First-principles data

ScSi2 in Cmcm, +1.5% shear strain between [010] and [100] | hybrid DFT (HSE06) | computed band gap: 0.00 eV
BiSnAu in R-3m | rVV10 | elastic constant C33: 63.22 GPa | elastic constant C44: 14.34 GPa | Poisson's ratio (Hill average): 0.423
Cs2NbBr4I2 in I4/mmm | rSCAN (remark: doubtful: a missing or small moment may come from starting with too little spin, or none) | density of states within about 0.2 eV of the Fermi level: 1.174 states/eV per atom
Sn2Mn3 in Pnma, -2.25% biaxial strain in the (001) plane, other dimensions held | hybrid DFT (HSE06) | computed band gap: 0.00 eV
KZnBi in P4/nmm | DFT (r2SCAN) | volume: 30.7 Å³/atom
Ba3IrO6 in Fm-3m | DFT-PBEsol | volume: 16.7 Å³/atom
L10 IrTi, -2.4% uniaxial strain along [001], other dimensions held | WC | density of states within about 0.2 eV of the Fermi level: 0.975 states/eV per atom | mean Fermi velocity: 4.302 10⁵ m/s | uniaxial stress, positive in tension: -8.869 GPa
WNb11 in Immm, -0.75% uniaxial strain along [010] | DFT-PBEsol | density of states within about 0.4 eV of the Fermi level: 1.294 states/eV per atom | energy relative to the unstrained cell: 0.272 meV/atom | uniaxial stress, positive in tension: -0.518 GPa